## ordered Zr0.75Ti0.25N (R-3m, rhombohedral), (01-12) face, half a layer of N termination above half a layer of Zr, half a layer of N and ZrTi
DFT-r2SCAN results
work function: 3.2 eV

## Bi2FeGd6 (P-62m, hexagonal), (0001) face, Gd3Bi2 termination above Gd3Fe
r2SCAN+rVV10 results
work function: 3.6 eV

## Sc2AuZn (P4/mmm), (001) surface, ending in 2 Sc over AuZn
DFT-r2SCAN results
work function: 3.5 eV

## ordered Ba0.5Sr0.5Ag (Amm2, orthorhombic), (100) face, half a layer of SrAg termination above BaAg
DFT-r2SCAN results
work function: 2.9 eV

## Sc5Se5Si (C2/m, monoclinic), (001) face, ScSe termination above ScSe and ScSi
DFT-r2SCAN results
work function: 2.9 eV

## AlGa2Ti3 (Cmmm, orthorhombic), (110) face, Al termination above Ti
DFT-r2SCAN results
work function: 4.2 eV

## ErPt2Si2 (I4/mmm, tetragonal), (001) face, half a layer of Er termination above Si
DFT-r2SCAN results
work function: 3.1 eV

## Cu5Lu (F-43m, cubic), (110) face, 2 Cu termination above LuCu3
DFT-r2SCAN results
work function: 4.3 eV

## D022 Pd3Ta (I4/mmm, tetragonal), (101) face, Pd termination above Pd and Ta
DFT-r2SCAN results
work function: 4.5 eV

## Bi2GaY6 (P-62m, hexagonal), (11-20) face, Y termination above 2 Y
r2SCAN+rVV10 results
work function: 3.2 eV

## thulium nickel borocarbide (TmNi2B2C) (I4/mmm, tetragonal), (101) face, Tm termination above Ni
DFT-r2SCAN results
work function: 2.9 eV

## SiTe3 (Pnma, orthorhombic), (001) face, SiTe3 termination above SiTe3
r2SCAN+rVV10 results
work function: 5.0 eV

## pentacopper silicide (Cu5Si) (P-62m, hexagonal), (10-10) face, half a layer of CuSi termination above 2 Cu
DFT-r2SCAN results
work function: 4.7 eV

## chromium aluminum carbide (Cr2AlC) (R3m, rhombohedral), (10-11) face, Cr termination above C
DFT-r2SCAN results
work function: 3.8 eV

## CuNi3 (P4/mmm, tetragonal), (100) face, half a layer of NiCu termination above 2 Ni
DFT-r2SCAN results
work function: 4.5 eV

## Cu2Sc2Zn3 (C2/m, monoclinic), (001) face, Zn termination above Zn
DFT-r2SCAN results
work function: 4.2 eV